{"compound": "MgNi2Ge", "space_group": "Fm-3m", "method": "PBEsol", "formation energy [eV/atom]": -0.31}
{"compound": "ZrNiBeB", "space_group": "Cmcm", "method": "r2SCAN", "formation energy [eV/atom]": -0.49}